Simulation summary

Q: What does PBE0-D3(BJ) on r²SCAN+rVV10 geometries give for the reaction Si-CH3 + HF → Si-F + CH4 of one molecule with one Si-CH3 bond in amorphous Si36N22C28H54 (SiCN:H, [H] = 39 at.%) (for one 1.85 Å Si–C bond selected for low product energy, attacked Si coordinated by 2 N and 2 C, leaving C by 3 H and 1 Si, at 108°, 110° and 114° to the breaking bond) (remark: not checked against measurements; the glass is a bond-switching model)?
A: The reactant complex energy with respect to the isolated molecule and the empty glass is -0.04 eV.